DFT results

crystal	space group	case	functional	E_strain [meV atom⁻¹]	axial stress under uniaxial loading (tensile positive) [GPa]
Ba1 Ni1 O3	P6₃mc	+3% uniaxial strain along [11-20], other dimensions held	PET-OMat-S (machine-learned potential)	5.469	4.039